Crystal & Symmetry & Method & Lattice constant a [angstrom] & b-axis lattice constant [angstrom] & Lattice constant c [angstrom] & β [deg] \\
\hline
KEuSiS4 & P2_1, #4 & DFT (PBEsol) & 6.474 & 6.495 & 8.626 & 107.83 \\